Simulation summary

* thermal ALD of W on W(110) from WF6, then HCHO, doses: 10 Pa for 2 s then 100 Pa for 10 s, with 5 s purges: a mean-field microkinetic model on RPBE//rev-vdW-DF2 (worse than guessing on published processes) (remark: this model missed its lab check; saturation is unsure, as dense layers rebuild the surface; no growth of W, with solid C favoured; that may be false, as this functional puts deposition too far uphill; not yet steady) net W GPC at 400 °C -0.026 atoms/nm²